[DFT (PBEsol)] SnCdSe₂ (space group #123): volume = 24.1 Å³/atom
[HSE06@PBE] CdIn₂S₄ (space group #227): calculated smallest direct gap = 2.022 eV [expt.: smallest direct gap 2.62 eV (300 K, absorption)]
[PET-OMat-S (machine-learned potential)] BaMg₂Al₂ (space group #8): volume = 27.8 Å³/atom
[DFT (PBEsol)] ScInAl₂O₆ (space group #146), biaxially strained by +2% in the (101̄0) plane: lattice constant c = 13.52 Å, density = 5.016 g/cm³, mean distance to the nearest neighbour = 1.933 Å, shortest distance from O to its first shell of neighbours = 1.883 Å, longest distance from O to its first shell of neighbours = 2.303 Å, strain normal to the (10-10) plane = -1.355 %